Crystal	Symmetry	System	Method	Result
(11-20)-oriented TiNb2N3 surface	P-6m2	5.8-Å-thick slab	r2SCAN	DOS within ~0.2 eV of E_F 0.547 states/eV per atom
(001)-oriented Rh2Ga5 surface	C2/c	10.7-Å-thick slab	BEEF-vdW	work function φ 4.3 eV
InGeGaTe3	P3m1	-	HSE06	calculated bandgap energy 0.0 eV
(101)-oriented Ag4Cu surface	I4/m	10.0-Å-thick slab	HSE12	work function φ 3.8 eV